DFT results

HSE06+SOC run on beta-NaHSO4, free carriers (electrons) finished: Seebeck coefficient at 900 K (doping 1e+18 per cm³) = -558 μV/K, Seebeck coefficient at 900 K (doping 1e+19 per cm³) = -360 μV/K, Seebeck coefficient at 900 K (doping 1e+20 per cm³) = -175 μV/K
r²SCAN run on SrCaCr2O8 (space group I-4m2, #119) (remark: signs depend on the cell's orientation) finished: Pockels coefficient (r13) = 1.02 pm/V, Pockels coefficient (r51) = 0.79 pm/V
r2SCAN and r2SCAN+rVV10 run on wurtz-kesterite Ag2CdSnS4 (remark: signs depend on the cell's orientation) finished: ions' part of the Pockels coefficient (r11) = -2.10 pm/V, ions' part of the Pockels coefficient (r21) = 1.43 pm/V, ions' part of the Pockels coefficient (r62) = 1.08 pm/V, ions' part of the Pockels coefficient (r31) = 1.39 pm/V, ions' part of the Pockels coefficient (r53) = 1.02 pm/V, ions' part of the Pockels coefficient (r23) = 0.13 pm/V
r2SCAN+U run on Nd2Co(SO4)2(TeO3)2 (space group P-1, #2) finished: rms displacement along one axis at 298 K (Nd) = 0.088 Å, rms displacement along one axis at 298 K (Co) = 0.090 Å, rms displacement along one axis at 298 K (Te) = 0.092 Å, rms displacement along one axis at 298 K (S) = 0.094 Å, rms displacement along one axis at 298 K (O) = 0.121 Å